DFT results

[rev-vdW-DF2] H6Cd2SeSBr6 (space group P1, #1): formation energy from the elements = -0.51 eV/atom
[hybrid DFT (HSE06)] vanadium zinc nitride (V2ZnN) (space group R-3m, #166) (remark: doubtful: it includes the strain energy of another functional's geometry): formation energy from the elements = -0.68 eV/atom
[hybrid DFT (HSE06)] strontium scandium chromium oxide (Sr3ScCrO6) (space group R-3c, #167) (remark: not the ground state): formation energy from the elements = -2.98 eV/atom
[MACE-MPA-0 (machine-learned potential)] RbK5AsBi (space group P-6m2, #187): formation energy from the elements = -0.31 eV/atom
[AM05] Ta2Mn3Au (space group P63/mmc) (remark: doubtful: it includes the strain energy of another functional's geometry): formation energy from the elements = -0.14 eV/atom
[hybrid DFT (HSE06)] CoPtNi2SiGe (space group Imm2, #44) (remark: doubtful: it includes the strain energy of another functional's geometry): formation energy from the elements = -0.33 eV/atom
[TM] HfZr2NbN4 (space group R-3m) (remark: doubtful: it includes the strain energy of another functional's geometry): formation energy from the elements = -1.69 eV/atom
[MS-B86bl] tantalum tungsten chromium nitride (Ta2W3CrN6) (space group C2/m, #12) (remark: doubtful: it includes the strain energy of another functional's geometry): formation energy from the elements = -0.31 eV/atom
[MS-PBEl] barium yttrium copper selenide (BaYCuSe3) (space group P21/m, #11) (remark: doubtful: it includes the strain energy of another functional's geometry): formation energy from the elements = -1.63 eV/atom
[PBEsol+D3(BJ)] InAl3As2Sb2 (space group Cm) (remark: doubtful: it includes the strain energy of another functional's geometry): formation energy from the elements = -0.12 eV/atom
[DFT (r2SCAN)] Nb-Ni compound NbNi5 (space group F-43m, #216): formation energy from the elements = -0.18 eV/atom
[TPSS] Ta-Re-Mn compound Ta2ReMn (space group Pmma, #51) (remark: doubtful: it includes the strain energy of another functional's geometry): formation energy from the elements = -0.33 eV/atom
[DFT (PBEsol)] CaBiSbO4 (space group Cm, #8): formation energy from the elements = -1.84 eV/atom
[vdW-DF-C09] Ba2PI (space group R-3m, #166) (remark: doubtful: it includes the strain energy of another functional's geometry): formation energy from the elements = -1.76 eV/atom
[DFT (PBEsol)] Ga8N2AsP3Sb2 (space group C2, #5): formation energy from the elements = -0.25 eV/atom
[mBEEF] Co-Ni-Al compound Co2NiAl (space group I-4m2, #119) (remark: doubtful: it includes the strain energy of another functional's geometry): formation energy from the elements = -0.36 eV/atom